formula	system	method	remark	result
HfO₂	Hf PKA, monoclinic baddeleyite structure, axes a < b < c, β = 99°, bonded to 7 O, 192-atom cell at 0 K, kicked about 3° off [100], 33° from pointing at a bonded neighbour, on a line that passes 1.1 Å from the O atom 1.7 Å ahead	r2SCAN molecular dynamics	-	greatest kinetic energy of any other atom (after a recoil of 42.8 eV) 3.0 eV
Br-substituted, initially bare wurtzite ZnO(101̄0) (3.0 O nm⁻² removed, 2 Br added per O removed)	removal of one surface atom as ZnBr2(g), 1.34 nm^2 surface supercell	HSE06//r2SCAN+rVV10	not checked against measurements; a rebuilt layer, which a real surface needn't reach; an upper bound	removal energy (at the easiest site found, with any ligands taken from the surface) 2.11 eV